{"compound": "the aqueous cleavage of the Ge-O bond of Ge(OH)3-OSiH3 (a cluster model of SiGe's oxide) by acid hydrolysis with H3O⁺", "system": "6 further explicit waters, etchant at 1 mol/L, associative path", "method": "LC-ωPBE-D3(BJ)/SMD//B3LYP-D4", "remark": "this method missed its lab check; probably too high, as the hydronium must stay beside the bond", "ΔG‡ at 25 °C (maximum rise in G from the reactants or any prior minimum) [kJ/mol]": 51.6, "base-10 logarithm of the per-bond Eyring rate in s⁻¹ at 25 °C and an etchant concentration of 1 mol L⁻¹": 3.8}
{"compound": "aqueous cleavage of the Ge-Ge bond of GeH-Ge at a corner of a ten-atom cage cut from germanium and capped with H, as on a (111) face (a cluster model of germanium) by water", "system": "3 further explicit waters, in pure water, direct path with no adduct", "method": "r²SCAN-D4/SMD//B3LYP-D4", "remark": "this method missed its lab check; rough, as its top isn't a saddle; ωB97M-V's barriers for Ge and SiGe are far above those from measured etch rates", "ΔG‡ at 25 °C (maximum rise in G from the reactants or any prior minimum) [kJ/mol]": 164.2, "common logarithm of the transition-state theory (TST) rate per bond per second in pure water at 25 °C": -16.0}
{"compound": "cleavage of the Ge-Ge linkage in the Ge cluster model GeH(GeH₃)(OH)-GeH₃ by aqueous HF together with H₃O⁺", "system": "3 further explicit waters, etchant at 1 mol/L, its parts already together, an alternative to the lowest path found, direct path with no adduct", "method": "ωB97M-V/C-PCM//B3LYP-D4", "remark": "this method missed its lab check; the vibrations don't confirm a saddle; ωB97M-V's barriers for Ge and SiGe are far above those from measured etch rates", "ΔG‡ at 25 °C (maximum rise in G from the reactants or any prior minimum) [kJ/mol]": 166.7}
{"compound": "aqueous cleavage of the Si-O bond of SiF-O at a corner of the prism Si6O9, on the edge between its two triangles, whose other corners bear H (a cluster model of SiO2) by HF with H3O⁺", "system": "3 further explicit waters, etchant at 1 mol/L, its parts already together, associative path", "method": "ωB97M-V/SMD//B3LYP-D4", "remark": "this method missed its lab check", "ΔG‡ at 25 °C (maximum rise in G from the reactants or any prior minimum) [kJ/mol]": 63.3, "log10 of the pseudo-first-order Eyring rate constant per bond in s⁻¹ at 25 °C and 1 mol/L preassociated etchant": 1.7}
{"compound": "the aqueous cleavage of the Si-O bond of Si(OSiH3)(OH)2-OH (a cluster model of SiO2) by two HF", "system": "3 further explicit waters, etchant at 1 mol/L, its parts already together, an alternative to the lowest path found, associative path", "method": "r²SCAN-D4/SMD//B3LYP-D4", "remark": "this method missed its lab check", "ΔG‡ at 25 °C (maximum rise in G from the reactants or any prior minimum) [kJ/mol]": 59.4}
{"compound": "aqueous cleavage of the Si-O bond of Si(OH)2-O in the ring Si(OH)2O(SiH2O)4 (a cluster model of SiO2) by HO2⁻ (keeping its O-O bond)", "system": "3 further explicit waters, etchant at 1 mol/L, associative path", "method": "PBE0-D3(BJ)/SMD//B3LYP-D4", "remark": "this method missed its lab check", "ΔG‡ at 25 °C (maximum rise in G from the reactants or any prior minimum) [kJ/mol]": 60.0, "base-10 logarithm of the per-bond Eyring rate in s⁻¹ at 25 °C and an etchant concentration of 1 mol L⁻¹": 2.3}
{"compound": "the aqueous cleavage of the B-N bond of B(NH2)2-NHB(NH2)2 (a cluster model of boron nitride) by HF", "system": "3 further explicit waters, etchant at 1 mol/L, associative path", "method": "LC-ωPBE-D3(BJ)/SMD//B3LYP-D4", "remark": "this method missed its lab check; probably overstates the barrier, as another protonated group would leave first", "ΔG‡ at 25 °C (maximum rise in G from the reactants or any prior minimum) [kJ/mol]": 44.7, "base-10 logarithm of the per-bond Eyring rate in s⁻¹ at 25 °C and an etchant concentration of 1 mol L⁻¹": 5.0}
{"compound": "Si-Si bond cleavage in SiF₃-SiH₂OH (a cluster model of silicon) by OH⁻ in aqueous solution", "system": "3 further explicit waters, etchant at 1 mol/L, associative path", "method": "LC-ωPBE-D3(BJ)/SMD//B3LYP-D4", "remark": "this method missed its lab check", "ΔG‡ at 25 °C (maximum rise in G from the reactants or any prior minimum) [kJ/mol]": 112.6, "base-10 logarithm of the per-bond Eyring rate in s⁻¹ at 25 °C and an etchant concentration of 1 mol L⁻¹": -6.9}
{"compound": "aqueous VO(OH)₂-OVO(OH)₂ + HF₂⁻ reaction (V–O cleavage, V₂O₅ cluster model)", "system": "3 further explicit waters, etchant at 1 mol/L, an alternative to the lowest path found, a path on which the metal first binds the new group", "method": "LC-ωPBE-D3(BJ)/SMD//B3LYP-D4", "remark": "this method missed its lab check; the metal has fewer neighbors than in many solids, so may react far more easily than its film; the metal may hold too few waters; ωB97M-V's barriers on metals are below measured ones; forms with a further bridge, which can be much lower, were left out", "ΔG‡ at 25 °C (maximum rise in G from the reactants or any prior minimum) [kJ/mol]": 35.9}
{"compound": "aqueous cleavage of the Si-P bond of Si(OH)3-PH2 (a cluster model of phosphorus-doped silicon) by HF", "system": "3 further explicit waters, etchant at 1 mol/L, an alternative to the lowest path found, direct path with no adduct", "method": "ωB97M-V/SMD//B3LYP-D4", "remark": "this method missed its lab check", "ΔG‡ at 25 °C (maximum rise in G from the reactants or any prior minimum) [kJ/mol]": 80.5}
{"compound": "aqueous cleavage of the Si-Si bond of SiF3-SiH2CH3 (a cluster model of carbon-doped silicon) by water", "system": "3 further explicit waters, in pure water, a second alternative to the lowest path found, associative path", "method": "LC-ωPBE-D3(BJ)/SMD//B3LYP-D4", "remark": "this method missed its lab check; a structure keeps a stray imaginary mode", "ΔG‡ at 25 °C (maximum rise in G from the reactants or any prior minimum) [kJ/mol]": 137.7}
{"compound": "the aqueous cleavage of the Sc-O bond of Sc(OH)2(H2O)-OSc(OH)2(H2O) (a cluster model of Sc2O3) by H3PO4", "system": "3 further explicit waters, etchant at 1 mol/L, a path on which the metal first binds the new group", "method": "PBE0-D3(BJ)/SMD//B3LYP-D4", "remark": "this method missed its lab check; the metal has fewer neighbors than in many solids, so may react far more easily than its film; the metal may hold too few waters; ωB97M-V's barriers on metals are below measured ones; forms with a further bridge, which can be much lower, were left out", "Δ‡G at 25 °C (greatest increase from the reactants or any preceding local minimum, counting those off the path) [kJ/mol]": 47.8}
{"compound": "aqueous cleavage of the Si-Si bond of SiH2-SiH2 in the ring SiH2(SiH2)4 (a cluster model of amorphous silicon) by water", "system": "3 further explicit waters, in pure water, direct path with no adduct", "method": "PBE0-D3(BJ)/SMD//B3LYP-D4", "remark": "this method missed its lab check", "ΔG‡ at 25 °C (maximum rise in G from the reactants or any prior minimum) [kJ/mol]": 111.9, "common logarithm of the transition-state theory (TST) rate per bond per second in pure water at 25 °C": -6.8}
{"compound": "the aqueous cleavage of the Si-Si bond of SiH(OH)2-SiH3 (a cluster model of silicon) by water (helped by H3PO4)", "system": "3 further explicit waters, etchant at 1 mol/L, direct path with no adduct", "method": "PBE0-D3(BJ)/SMD//B3LYP-D4", "remark": "this method missed its lab check", "ΔG‡ at 25 °C (maximum rise in G from the reactants or any prior minimum) [kJ/mol]": 96.7, "base-10 logarithm of the per-bond Eyring rate in s⁻¹ at 25 °C and an etchant concentration of 1 mol L⁻¹": -4.1}
{"compound": "the aqueous cleavage of the Si-Ge bond of Si(GeH3)(OH)F-GeH3 (a cluster model of SiGe) by HF", "system": "3 further explicit waters, etchant at 1 mol/L, associative path", "method": "ωB97M-V/C-PCM//B3LYP-D4", "remark": "this method missed its lab check; ωB97M-V's barriers for Ge and SiGe are far above those from measured etch rates", "ΔG‡ at 25 °C (maximum rise in G from the reactants or any prior minimum) [kJ/mol]": 64.5, "base-10 logarithm of the per-bond Eyring rate in s⁻¹ at 25 °C and an etchant concentration of 1 mol L⁻¹": 1.5}
{"compound": "Ge–N bond scission in GeF₃-NHGe(OH)₃ (oxidized Ge nitride surface cluster) by aqueous HF in the presence of H₃O⁺", "system": "3 further explicit waters, etchant at 1 mol/L, its parts already together, associative path", "method": "ωB97M-V/C-PCM//B3LYP-D4", "remark": "this method missed its lab check; rough, as its top isn't a saddle", "ΔG‡ at 25 °C (maximum rise in G from the reactants or any prior minimum) [kJ/mol]": 42.9, "log10 of the pseudo-first-order Eyring rate constant per bond in s⁻¹ at 25 °C and 1 mol/L preassociated etchant": 5.3}
{"compound": "water-induced Si–O bond scission in aqueous Si(OSiH₃)(OH)₂-OSiH₃ (a molecular model of SiO₂)", "system": "1 further explicit water, in pure water, associative path", "method": "LC-ωPBE-D3(BJ)/SMD//B3LYP-D4", "remark": "this method missed its lab check", "ΔG‡ at 25 °C (maximum rise in G from the reactants or any prior minimum) [kJ/mol]": 111.4, "common logarithm of the transition-state theory (TST) rate per bond per second in pure water at 25 °C": -6.7}
{"compound": "aqueous cleavage of the Si-O bond of Si-OH at a corner of the cage Si4O6, whose other corners bear H (a cluster model of SiO2) by OH⁻", "system": "3 further explicit waters, etchant at 1 mol/L, an alternative to the lowest path found, associative path", "method": "r²SCAN-D4/SMD//B3LYP-D4", "remark": "this method missed its lab check", "ΔG‡ at 25 °C (maximum rise in G from the reactants or any prior minimum) [kJ/mol]": 59.4}
{"compound": "the aqueous cleavage of the Ti-O bond of TiF3-OTi(OH)3 (a cluster model of TiO2) by HF with H3O⁺", "system": "3 further explicit waters, etchant at 1 mol/L, its parts already together, a path on which the metal first binds the new group", "method": "r²SCAN-D4/SMD//B3LYP-D4", "remark": "this method missed its lab check; the metal has fewer neighbors than in many solids, so may react far more easily than its film; the metal may hold too few waters; ωB97M-V's barriers on metals are below measured ones; forms with a further bridge, which can be much lower, were left out", "ΔG‡ at 25 °C (maximum rise in G from the reactants or any prior minimum) [kJ/mol]": 57.8, "log10 of the pseudo-first-order Eyring rate constant per bond in s⁻¹ at 25 °C and 1 mol/L preassociated etchant": 2.7}
{"compound": "GeH(SiH₃)(OH)-SiH₃ + HF₂⁻ + NH₄⁺ reaction (aqueous, Ge-Si cleavage, SiGe cluster model)", "system": "3 further explicit waters, etchant at 1 mol/L, its parts already together, an alternative to the lowest path found, direct path with no adduct", "method": "PBE0-D3(BJ)/SMD//B3LYP-D4", "remark": "this method missed its lab check; ωB97M-V's barriers for Ge and SiGe are far above those from measured etch rates", "ΔG‡ at 25 °C (maximum rise in G from the reactants or any prior minimum) [kJ/mol]": 149.7}
{"compound": "In–As bond scission in In(OH)₂(H₂O)-AsH₂, a molecular model of InAs, via acidic hydrolysis with H₃O⁺ in water", "system": "1 further explicit water, etchant at 1 mol/L, hydrolysis", "method": "PBE0-D3(BJ)/SMD//B3LYP-D4", "remark": "this method missed its lab check; the metal has fewer neighbors than in many solids, so may react far more easily than its film; the metal may hold too few waters; with so few waters the barrier may be far off; ωB97M-V's barriers on metals are below measured ones", "ΔG‡ at 25 °C (maximum rise in G from the reactants or any prior minimum) [kJ/mol]": 92.2, "base-10 logarithm of the per-bond Eyring rate in s⁻¹ at 25 °C and an etchant concentration of 1 mol L⁻¹": -3.4}
{"compound": "aqueous cleavage of the Ge-O bond of Ge(GeH3)3-OH (a cluster model of germanium) by OH⁻", "system": "3 further explicit waters, etchant at 1 mol/L, associative path", "method": "r²SCAN-D4/SMD//B3LYP-D4", "remark": "this method missed its lab check; rough, as its top isn't a saddle", "ΔG‡ at 25 °C (maximum rise in G from the reactants or any prior minimum) [kJ/mol]": 36.2, "base-10 logarithm of the per-bond Eyring rate in s⁻¹ at 25 °C and an etchant concentration of 1 mol L⁻¹": 6.5}
{"compound": "the aqueous cleavage of the Si-H bond of SiH2(CH3)-H (a cluster model of hydrogen-rich SiC or SiCO) by F⁻", "system": "3 further explicit waters, etchant at 1 mol/L, an alternative to the lowest path found, associative path", "method": "r²SCAN-D4/SMD//B3LYP-D4", "remark": "this method missed its lab check; rough, as a constrained structure stands in for a saddle", "ΔG‡ at 25 °C (maximum rise in G from the reactants or any prior minimum) [kJ/mol]": 97.3}
{"compound": "aqueous cleavage of the Si-C bond of SiF₃-C₆H₅ (a cluster model of a low-k film, as made or after a plasma) by HF₂⁻", "system": "3 further explicit waters, etchant at 1 mol/L, associative path", "method": "ωB97M-V/SMD//B3LYP-D4", "remark": "this method missed its lab check", "ΔG‡ at 25 °C (maximum rise in G from the reactants or any prior minimum) [kJ/mol]": 85.6, "base-10 logarithm of the per-bond Eyring rate in s⁻¹ at 25 °C and an etchant concentration of 1 mol L⁻¹": -2.2, "log k2 (Eyring, per bond, k2 in M⁻¹ s⁻¹, 25 °C, infinite dilution)": 0.0}
{"compound": "aqueous oxidation of the Ge-Ge bond of Ge(OGeH3)2(GeH3)-GeH3 (a cluster model of germanium under its native oxide) by H2O2", "system": "3 further explicit waters, etchant at 1 mol/L, an alternative to the lowest path found, multistep oxidation", "method": "ωB97M-V/C-PCM//B3LYP-D4", "remark": "this method missed its lab check; probably too high, as this functional overestimates saddles with a long O-O bond; ωB97M-V's barriers for Ge and SiGe are far above those from measured etch rates", "ΔG‡ at 25 °C (maximum rise in G from the reactants or any prior minimum) [kJ/mol]": 140.0}
{"compound": "the aqueous cleavage of the Si-Si bond of SiH(OSiH3)2-SiH3 (a cluster model of silicon's native oxide) by acid hydrolysis with H3O⁺", "system": "3 further explicit waters, etchant at 1 mol/L, direct path with no adduct", "method": "ωB97M-V/SMD//B3LYP-D4", "remark": "this method missed its lab check; probably too high, as the hydronium must stay beside the bond", "ΔG‡ at 25 °C (maximum rise in G from the reactants or any prior minimum) [kJ/mol]": 158.8, "base-10 logarithm of the per-bond Eyring rate in s⁻¹ at 25 °C and an etchant concentration of 1 mol L⁻¹": -15.0, "log k2 (Eyring, per bond, k2 in M⁻¹ s⁻¹, 25 °C, infinite dilution)": -15.0}
{"compound": "HF attack on the germanium model cluster Ge(GeH₃)(OH)₂-GeH₃ with Ge–Ge bond rupture in aqueous solution", "system": "6 further explicit waters, etchant at 1 mol/L, an alternative to the lowest path found, direct path with no adduct", "method": "r²SCAN-D4/SMD//B3LYP-D4", "remark": "this method missed its lab check; ωB97M-V's barriers for Ge and SiGe are far above those from measured etch rates", "ΔG‡ at 25 °C (maximum rise in G from the reactants or any prior minimum) [kJ/mol]": 121.0}
{"compound": "the aqueous cleavage of the Si-N bond of Si(NHSiH3)2(NH2)-NHSiH3 (a cluster model of silicon nitride) by water (helped by NH3)", "system": "3 further explicit waters, etchant at 1 mol/L, associative path", "method": "ωB97M-V/SMD//B3LYP-D4", "remark": "this method missed its lab check; ωB97M-V's Si-N barriers are far below those from measured etch rates", "ΔG‡ at 25 °C (maximum rise in G from the reactants or any prior minimum) [kJ/mol]": 69.9, "base-10 logarithm of the per-bond Eyring rate in s⁻¹ at 25 °C and an etchant concentration of 1 mol L⁻¹": 0.5, "log k2 (Eyring, per bond, k2 in M⁻¹ s⁻¹, 25 °C, infinite dilution)": 0.5}
{"compound": "HF₂⁻-driven scission of the Ge–O bond of Ge(GeH₃)₂(OH)–OGeH₃, a cluster model of native germanium oxide, in aqueous solution", "system": "3 further explicit waters, etchant at 1 mol/L, associative path", "method": "LC-ωPBE-D3(BJ)/SMD//B3LYP-D4", "remark": "this method missed its lab check", "ΔG‡ at 25 °C (maximum rise in G from the reactants or any prior minimum) [kJ/mol]": 45.0, "base-10 logarithm of the per-bond Eyring rate in s⁻¹ at 25 °C and an etchant concentration of 1 mol L⁻¹": 4.9}
{"compound": "the aqueous cleavage of the Ge-N bond of GeF3-NHGe(OH)3 (a cluster model of the oxidised surface of a nitride of Ge) by acid hydrolysis with H3O⁺", "system": "3 further explicit waters, etchant at 1 mol/L, associative path", "method": "r²SCAN-D4/SMD//B3LYP-D4", "remark": "this method missed its lab check; probably too high, as the hydronium must stay beside the bond", "Δ‡G at 25 °C (greatest increase from the reactants or any preceding local minimum, counting those off the path) [kJ/mol]": 56.7, "base-10 logarithm of the per-bond Eyring rate in s⁻¹ at 25 °C and an etchant concentration of 1 mol L⁻¹": 2.9}
{"compound": "Ge–O bond-breaking reaction Ge(OH)₃-OSiH₃ + F⁻ in water (SiGe oxide cluster model)", "system": "4 further explicit waters, etchant at 1 mol/L, associative path", "method": "r²SCAN-D4/SMD//B3LYP-D4", "remark": "this method missed its lab check", "ΔG‡ at 25 °C (maximum rise in G from the reactants or any prior minimum) [kJ/mol]": 50.7, "base-10 logarithm of the per-bond Eyring rate in s⁻¹ at 25 °C and an etchant concentration of 1 mol L⁻¹": 3.9}
{"compound": "Si–O bond scission in Si(OSiH₃)(OH)₂-OSiH₃, a molecular model of SiO₂, via acidic hydrolysis with H₃O⁺ in water", "system": "2 further explicit waters, etchant at 1 mol/L, associative path", "method": "DLPNO-CCSD(T)/CBS//B3LYP-D4 plus ωB97M-V/SMD solvation", "remark": "this method missed its lab check; probably too high, as the hydronium must stay beside the bond", "ΔG‡ at 25 °C (maximum rise in G from the reactants or any prior minimum) [kJ/mol]": 87.9, "base-10 logarithm of the per-bond Eyring rate in s⁻¹ at 25 °C and an etchant concentration of 1 mol L⁻¹": -2.6}